When tetrakis(dimethylamido)molybdenum adsorbed on wurtzite-structure (B4) CoO(0001) with 5.7 bridging OH per nm², standing in for the native oxide of cobalt (1.40 nm² surface unit cell) is calculated with optB88-vdW//r2SCAN+rVV10 (remark: not checked against measurements; an electron probably moves on adsorption; includes a rearrangement of the surface; this method nearly closes the oxide's gap), the adsorption energy for molecular (undissociated) adsorption, negative if favourable is -2.36 eV.
We ran DFT (r2SCAN) on an In atom (bonded to 6 O at 2.12 to 2.22 Å) in a-InGaZnO (In:Ga:Zn = 2:3:1) (pristine, quenched model 2) (remark: such values missed their lab check, which had only other elements; a learned potential made the glass) and found that its ¹¹⁵In quadrupolar coupling constant C_Q is 120 MHz and its EFG asymmetry parameter η is 0.20.
We ran r2SCAN+rVV10 on adsorbed CH3F on the NH-terminated TiN(111) surface, with NH groups occupying all of the next N positions (molecular adsorption, coverage 1.08 nm⁻²) (remark: not checked against measurements; an idealized termination) and found that its adsorption energy (negative if bound) is -0.21 eV.
When a Me-amd overlayer on the mixed Al/Rh-terminated (110) face of RhAl (1.01 nm² cell, Me-amd: N,N'-dimethylacetamidinate) is calculated with rev-vdW-DF2, the φ (coverage 1.0 nm⁻²) is 3.86 eV, the adsorbate Bader charge, averaged over the adlayer, at 1.0 adsorbates/nm² is -0.65 e, the φ (coverage 2.0 nm⁻²) is 3.03 eV, the adsorbate Bader charge, averaged over the adlayer, at 2.0 adsorbates/nm² is -0.76 e, the φ (coverage 3.0 nm⁻²) is 2.63 eV and the adsorbate Bader charge, averaged over the adlayer, at 3.0 adsorbates/nm² is -0.84 e.